Calculated properties

| compound | space group | system | functional | remark | result |
|---|---|---|---|---|---|
| gas-phase dissociative ionization e⁻ + Ru(chd)(CO)3 → Ru(chd)(CO)2 + CO⁺ + 2 e⁻ | - | chd: 1,3-cyclohexadiene | r2SCAN-D4//ωB97X-D3(BJ) | not checked against measurements | thermochemical threshold at 0 K 15.70 eV |
| octafluorocyclobutane adsorbed on β-Si3N4(0001) with 6.0 OH and 6.0 NH per nm² | - | coverage 0.67 per nm², intact | r2SCAN+rVV10 | the surface is metastable, as it has a lower form | slab deformation energy 0.01 eV; distortion energy of the adsorbate, E_dist,ads 0.02 eV; interaction energy of adsorbate and substrate frozen in their adsorbed geometries -0.58 eV; E_ads,nl (nonlocal dispersion part of the adsorption energy) -0.37 eV |
| the gas-phase dissociative electron attachment e⁻ + MoO2ClBr → MoO2Br⁻ + Cl | - | - | B2GP-PLYP-D3(BJ)//ωB97X-D3(BJ) | not checked against measurements; a ground state's spin is unsure | thermochemical threshold at 0 K 2.02 eV |
| aqueous cleavage of the Si-N bond of Si(OH)-NH at a corner of the cage Si4(NH)6, whose other corners bear H (a cluster model of silicon nitride) by acid hydrolysis with H3O⁺ | - | 3 further explicit waters, etchant at 1 mol/L, associative path | PBE0-D3(BJ)/SMD//B3LYP-D4 | this method missed its lab check | Gibbs free energy of the reactant complex relative to the separated reactants at 25 °C -25.1 kJ/mol; Gibbs energy of activation Δ‡G for TS1 measured from the isolated reactants (formation of the Si-O bond, 25 °C) -0.4 kJ/mol; Gibbs free energy of the intermediate (adduct) relative to the separated reactants at 25 °C -15.2 kJ/mol; Gibbs free energy of the product complex relative to the separated reactants at 25 °C -126.0 kJ/mol |
| bare Mo(110) | - | reaction GaMe3 → C3H8Ga* + H* (by C-H scission; GaMe3 = trimethylgallium) at a full inhibitor layer of butanethiol (bound by BuSH → C4H9S* + ½ H2; 5.9 per nm²), less one molecule per cell,, 1.54 nm² cell, gas at 10 Pa | transition-state theory on optB88-vdW//r2SCAN+rVV10 | not checked against measurements; assumes that the H is carried off; from a constrained structure, not a true saddle; other bonds change too; the top may be a constrained point on the way into the layer; with estimated vibrations | log10(r_net / s⁻¹) per site at 150 °C, competing reactions neglected -8.3; log10(r_net / s⁻¹) per site at 250 °C, competing reactions neglected -6.7; log10(r_net / s⁻¹) per site at 350 °C, competing reactions neglected -5.6 |
| wurtzite GaN | - | Tc on Ga's site, net spin 2 μB at charge +2 and 1 μB at charge +1 | HISS + one-dimensional multiphonon theory with HSE06 coupling | such values missed their lab check badly, and real capture can be far faster | direct nonradiative multiphonon hole capture cross section at T = 300 K, initial charge state +1 2.4e-23 cm² |
| B4 ZnO | - | P(O) center, charge -1, no free-carrier scattering, 1e20 defects/cm³, averaged over directions | HSE06 (partly with r2SCAN force constants) + T-matrix and Boltzmann transport | the same calculation in r2SCAN missed its lab check on dopants that give free carriers; the defect's scattering is probably a little low; the change in the bonds probably reaches beyond the atoms calculated | lattice thermal conductivity at 300 K with defect scattering from force-constant changes only 39.1 W m⁻¹ K⁻¹ |
| Al₃Ta | I4/mmm | exchange of a host Ta atom with a neighboring Ta vacancy, 3.84 Å jump with fractional vector 0, -1, 0, D022 structure | RPBE + a wind-force scattering model | the same calculation in r2SCAN missed its lab check; the scattering model may not suit this case; may be far off, as the crystal has few carriers; another atom leaves its site on the way; its sign is often wrong in transition metals | electron-wind coefficient K = Z*_wind ρ for current along the jump (negative for a push along the electron flow) -592 μΩ·cm |
| amorphous Ta₂O₅ with 4.7 OH/nm² | - | reaction O-H* + MoCl5 → O-MoCl4* + HCl at a full inhibitor layer of bis(dimethylamino)dimethylsilane (bound by SiMe2(NMe2)2 + H* → SiC4H12N* + C2H7N; 3.1 per nm²), less one molecule per cell,, 1.27 nm² cell | rev-vdW-DF2//r2SCAN+rVV10 | not checked against measurements; one patch of a glass that a learned potential made; other bonds change too; the slab has a lower form | overall energy change of reaction from isolated reactants to isolated products -0.74 eV |
| amorphous Al₂SiO₅ network | - | reaction Al-O + H2O → Al-OH + H-O of one molecule with one Al-O bond, at one 1.7 Å bond picked for a low transition state and for a low product, with the attacked Al bonded to 4 O, and the leaving O to 2 Al at an angle of 126° to the bond | PBE0-D3(BJ) on r2SCAN+rVV10 geometries | a learned potential made the glass; the attacked bond doesn't fully break | theoretical Eg (Γ point, TS) 6.63 eV; theoretical zone-center band gap of the reacted supercell 6.66 eV |
| the gas-phase reaction ZnEt2 + H2O → ZnEt(OH) + C2H6 | - | - | PBE0-D3(BJ) | not checked against measurements | enthalpy of reaction at 298 K -72.8 kJ/mol; reaction entropy at 298 K and 1 bar 7 J/(mol K) |
| α-cristobalite SiO2(101) with 4.9 single silanols per nm² | - | bis(ethylcyclopentadienyl)ruthenium adsorbed on a full inhibitor layer of (dimethylamino)trimethylsilane (bound by SiMe3(NMe2) + H* → SiC3H9* + C2H7N; 2.5 per nm²), less one molecule per cell,, 1.63 nm² cell | ωB97M-V//r2SCAN+rVV10 | not checked against measurements | adsorption energy for molecular (undissociated) adsorption, negative if favorable -0.93 eV |
| reaction RhCp(CO)2* + O* → Rh(cyclo[CCHCHCHCH])(CO)2* + OH* on Rh(111) precovered with 10.2 O per nm² | - | 1.57 nm² cell | rev-vdW-DF2 | this method missed its lab check on clean surfaces' barriers; the clean surface's cell may differ in width; it binds differently on the clean surface | transition-state destabilisation relative to the clean surface, both energies referenced to the gas (positive = less stable) 2.66 eV |
| Rh(ads) on the CsCl-type RhAl(100) surface (Al termination) | - | ideal cut, lowest-energy termination | DFT-PBEsol | not checked against measurements; this ideal face wouldn't be stable in equilibrium | effective formation energy E_f,eff at T = 300 °C, referenced to the stoichiometric bulk -0.17 eV |
| gas-phase dissociative electron attachment e⁻ + GeCl3(OPh) → GeCl3⁻ + OPh | - | - | B2GP-PLYP-D3(BJ)//ωB97X-D3(BJ) | not checked against measurements; spin-contaminated | thermochemical threshold at 0 K -0.70 eV |
| amorphous InGaZnO4 (cooled at 3 K/ps) | - | Ga atom (neighbours O at 1.74, 1.76 and 1.78 Å; nearest metal Ga at 3.07 Å; 2.49 Å from the defect) at an O vacancy (charge +2; the missing O was bonded to 1 In, 1 Ga and 1 Zn; nearest metals Zn at 2.2 Å, Ga at 2.5 Å, In at 2.7 Å, Ga at 3.2 Å and In at 3.4 Å) | r2SCAN ΔSCF | not checked against measurements; a learned potential made the glass; without the cell's charged background, about 0.2 eV higher per unit of positive charge | XPS chemical shift ΔEb of the Ga 2p level relative to its mean in the defect-free film 0.94 eV |